Calculated properties

HSE06+D3 predicts that a two-dimensional structure of ordered In0.5Ga0.5Te in #156 (thickness 1 layer) has an energy of cleavage of 0.17 J/m². HSE06 gives Na2CdSiSe4 in I-42m a mean atomic volume of 24.1 A^3/atom. r²SCAN predicts that the (10-10) surface of Ti3Nb3GeSi2 in P-62m (11.8 Å film) has a γ_surf of 2.63 J/m². OFR2 gives a substitutional tungsten impurity at the niobium site (W(Nb)) in Cr2TaNbC4 in #166 (1 out of 4) (remark: doubtful: the cells may differ in a second way, such as a distortion that only some of them made, so their differences needn't come from the stated change) a net magnetic moment of the simulation cell (spin only) of 14.97 μB.